Computed values

an Rh atom dissolved interstitially in amorphous W50Si20N30 (relaxed from the largest voids, site-averaged) was studied in DFT-r2SCAN (remark: a learned potential made the glass), where its Bader charge of Rh (at the easiest hop's saddle) equals -0.79 e, its Bader volume of Rh (at the easiest hop's saddle) equals 17.3 Å³, its magnetic moment of Rh (at the easiest hop's saddle) equals 0.0 μB and its distance from Rh to its nearest atom (at the easiest hop's saddle) equals 2.17 Å.
Within LAK on r²SCAN geometries, an O atom (bonded to 2 In and 1 Ga; 2.72 Å from the defect) at an O vacancy holding one H (charge -1; as H on metal; the missing O was bonded to 2 Ga and 1 Zn; nearest metals In at 1.8 Å, Zn at 2.1 Å, Ga at 2.7 Å, In at 3.0 Å and Ga at 3.1 Å) in amorphous In-Ga-Zn-O (In:Ga:Zn = 1:1:2) (remark: such values missed their lab check; a learned potential made the glass; it may ionize in a larger cell; metals trap two of the electrons, and in HSE06 such forms are almost never as stable as charge +1) is found to have a quadrupole coupling C_Q of ¹⁷O of 4.24 MHz.
the reaction SiH3I* → SiH3* + I* on Si-terminated MnP-type RhSi(011) (axes b < a < c) was studied in r²SCAN+rVV10//rev-vdW-DF2 (remark: the same calculation in rev-vdW-DF2 missed its lab check; no saddle was found on the path), where its energy of the proposed path's top relative to the gas-phase reactant equals -0.57 eV.
The etch step *Hf + *OH + HF(g) + H2O(g) → *Hf-F + H2O(g) + H2O(g) (HF turning OH into H2O, with H2O as the proton's relay) on hydroxylated monoclinic HfO2(001), with 7.6 bridging OH per nm² (surface area of 1.06 nm² per cell) was studied in r²SCAN+rVV10 (remark: not checked against measurements; a better way to the gas may need less), where its desorption energy of both gaseous products equals 1.98 eV.
The reaction HfCl4 → HfCl3* + Cl* at a full inhibitor layer of iodoethane (bound by EtI → C2H5* + I*; 2.7 per nm²), less one molecule per cell, on bare Cu(111) surface (1.48 nm² supercell, gas pressure 10 Pa) was studied in transition-state theory on optB88-vdW//r²SCAN+rVV10 (remark: not checked against measurements; the product can fall back, so it assumes a further step that takes 1 s; with estimated vibrations), where its log10 of the net rate per site in s⁻¹, ignoring competing reactions (150 °C) equals -2.8, its log10 of the net rate per site in s⁻¹, ignoring competing reactions (250 °C) equals -4.5 and its log10 of the net rate per site in s⁻¹, ignoring competing reactions (350 °C) equals -5.7.
SiCl2I2 adsorbed on the Si-terminated NiSi2(111) surface was studied in rev-vdW-DF2, where its Cl-Si bond length within the adsorbate equals 2.05 Å and its Si-I bond length within the adsorbate equals 2.45 Å.
gaseous GeOI (name: iodooxogermanium) was studied in ωB97X-D3(BJ), where its zero-point energy equals 0.079 eV.
Ti_Ga in zincblende gallium antimonide (F-43m) (atoms exchanged with reservoirs of the pure elements) was studied in DFT-HSE06 (remark: an unsure finite-size correction; a hybrid suits this metal reservoir poorly; not checked against measurements), where its formation energy with Fermi level in mid gap equals 0.85 eV, its most stable charge with Fermi level in mid gap equals 0.00 e, its formation energy with Fermi level at valence band top (charge 0) equals 0.85 eV and its formation energy with Fermi level at valence band top (charge -1) equals 1.38 eV.